Calculated properties

Compound; Symmetry; Case; Theory; Substitution energy [eV]
Ca₃NiGa₃; P1̄, No. 2; Pd-on-Ni substitution, 1 of 4 replaced; HSE06; -1.18